First-principles data

Within PBEsol, the (3 3 1) surface of cubic Pt<sub>2</sub>La<sub>2</sub>O<sub>7</sub> (Fd-3m, no. 227) (remark: may be polar) is found to have a surface energy σ of 1.2 J m⁻².
Within r2SCAN+rVV10, the (0001) surface of Ca2SnTe3 (P-3m1) (another cut) (remark: may be polar) is found to have a surface energy σ of 1.1 J m⁻².
Within r2SCAN+rVV10, the (0001) surface of hexagonal GaSr<sub>3</sub>N<sub>3</sub> (P6<sub>3</sub>/m, no. 176) is found to have a surface energy σ of 0.7 J m⁻².
Within r²SCAN, the (0001) surface of hexagonal BeMgC (P6<sub>3</sub>/mmc, no. 194) is found to have a surface energy σ of 1.5 J m⁻².
The (0 4 1) surface of orthorhombic PtCs<sub>2</sub>Ge<sub>2</sub> (Cmcm, no. 63) was studied in r2SCAN+rVV10 (remark: perhaps lowered by a distortion), where its surface energy σ equals 0.3 J m⁻².
Within r2SCAN+rVV10, the (1 1 3) surface of orthorhombic Ca<sub>2</sub>Sr<sub>2</sub>GeTe<sub>2</sub> (Fdd2, no. 43) (remark: may be polar) is found to have a surface energy σ of 0.7 J m⁻².
The (0 1 0) surface of orthorhombic IrY<sub>3</sub>O (Cmcm, no. 63) was studied in r²SCAN, where its surface energy σ equals 0.9 J m⁻².
Within r²SCAN, the (1 1 3) surface of orthorhombic MoAg<sub>2</sub>O<sub>4</sub> (Fddd, no. 70) is found to have a surface energy σ of 0.4 J m⁻².
The (1 0 1) surface of orthorhombic CoMnTi (Imma, no. 74) was studied in r²SCAN, where its surface energy σ equals 2.4 J m⁻².
Within r²SCAN, the (021) surface of MgPt3O6 (Cmmm) is found to have a surface energy σ of 1.4 J m⁻².
The (010) surface of ZnBeGeSiN4 (Pc) was studied in r²SCAN, where its surface energy σ equals 2.0 J m⁻².
The (1 0 1) surface of double perovskite NbLa<sub>2</sub>LiO<sub>6</sub> was studied in r²SCAN, where its surface energy σ equals 0.9 J m⁻².
The (3 3 1) surface of cubic Na<sub>3</sub>As (Fm-3m, no. 225) was studied in r2SCAN+rVV10, where its surface energy σ equals 0.5 J m⁻².
The (1 1 2) surface of orthorhombic Rb<sub>3</sub>BAs<sub>2</sub> (Immm, no. 71) was studied in r2SCAN+rVV10 (remark: perhaps lowered by a distortion), where its surface energy σ equals 0.3 J m⁻².
The (0 0 1) surface of triclinic Mo<sub>5</sub>TaHTe<sub>8</sub> (P-1, no. 2) was studied in r²SCAN, where its surface energy σ equals 0.3 J m⁻².
The (011) surface of Be11PtSe12 (Pmna) was studied in r²SCAN (remark: perhaps lowered by a distortion), where its surface energy σ equals 0.3 J m⁻².
The (0001) surface of Li3Ag9Te2 (P-3) was studied in r²SCAN, where its surface energy σ equals 0.2 J m⁻².
The (1 2 1) surface of orthorhombic Zn<sub>3</sub>ReHf<sub>4</sub> (Pmmm, no. 47) was studied in PBEsol, where its surface energy σ equals 2.1 J m⁻².
Within r²SCAN, the (0001) surface of hcp Pt is found to have a surface energy σ of 1.2 J m⁻². Experimentally, Pt (Fm-3m) has a mean surface energy of 2.28 J/m² (polycrystal).
Within r²SCAN, the (011) surface of Co3NiSi4 (Pm) is found to have a surface energy σ of 2.0 J m⁻².
The (3 1 -2) surface of monoclinic Zr<sub>2</sub>CeN<sub>4</sub> (C2/m, no. 12) was studied in r²SCAN, where its surface energy σ equals 1.2 J m⁻².
The (20-21) surface of hexagonal Ca<sub>2</sub>Sr<sub>3</sub>As<sub>3</sub> (P6<sub>3</sub>/mcm, no. 193) was studied in r²SCAN, where its surface energy σ equals 0.7 J m⁻².
The (131) surface of Mg3N6Te2 (C2/m) was studied in r2SCAN+rVV10, where its surface energy σ equals 1.2 J m⁻².
Within r²SCAN, the (120) surface of Na3Ge3TaSi2O14 (P1) is found to have a surface energy σ of 1.2 J m⁻².